Calculated properties

Crystal & Method & d$_{min}$(C–Mo), adsorbate C to surface Mo [angstrom] & d$_{min}$(H–Mo), adsorbate H to surface Mo [angstrom] & Longest intra-adsorbate C-C bond length [angstrom] & Carbon–hydrogen bond length in the adsorbate [angstrom] \\
\hline
CH$_3$CH$_2$CH$_2$* on Mo(321) & rev-vdW-DF2 & 2.26 & 1.98 & 1.53 & 1.18 \\